r²SCAN+D3(BJ) predicts that tetragonal SrAuSi3(100) (space group I4mm) (4.4 Å film) has an electronic density of states near the Fermi level (within about 0.2 eV) of 0.481 states/eV per atom. DFT (r2SCAN) gives the (010) surface of ZrTi2N3 (space group Immm) (4.4 Å film) an electronic density of states near the Fermi level (within about 0.2 eV) of 0.530 states/eV per atom. DFT-PBE predicts that a (001) film of MoAs (about 10 Å thick, with Nb for the outermost Mo) has an electronic density of states near the Fermi level (within about 0.2 eV) of 0.803 states/eV per atom. DFT-PBEsol predicts that orthorhombic VNbN2(110) (space group Cmc2_1) (3.9 Å film) has an electronic density of states near the Fermi level (within about 0.2 eV) of 0.889 states/eV per atom. DFT-PBEsol gives hexagonal HfNbC2 (space group P-6m2) an electronic density of states near the Fermi level (within about 0.2 eV) of 0.491 states/eV per atom and a mean carrier speed at the Fermi energy of 4.563 10⁵ m/s. DFT (LDA) gives Hf2Te3S3 (space group Pm) an electronic density of states near the Fermi level (within about 0.2 eV) of 0.167 states/eV per atom. PW91 predicts that tetragonal BaRh2AsP (space group I4mm) has an electronic density of states near the Fermi level (within about 0.2 eV) of 0.635 states/eV per atom. DFT-PBE gives tetragonal RhCo2Pt3(101) (space group P4/mmm) (7.9 Å film) an electronic density of states near the Fermi level (within about 0.2 eV) of 1.463 states/eV per atom, a spin polarisation in the vicinity of the Fermi level of -36.17 % and a max. atomic spin moment m_s of 2.061 Bohr magnetons. DFT-PBE gives a (001) film of LaSe (about 9 Å thick) an electronic density of states near the Fermi level (within about 0.2 eV) of 0.488 states/eV per atom. DFT-PBEsol gives rocksalt TiN(110) (7.4 Å film) an electronic density of states near the Fermi level (within about 0.2 eV) of 0.493 states/eV per atom. DFT-PBE gives the (110) surface of TaW2Mo2 (space group I4/mmm) (9.0 Å film) an electronic density of states near the Fermi level (within about 0.2 eV) of 0.751 states/eV per atom. DFT-PBE predicts that the (001) surface of CoNiGeSi (space group P21/m) (17.5 Å film) has an electronic density of states near the Fermi level (within about 0.2 eV) of 0.444 states/eV per atom.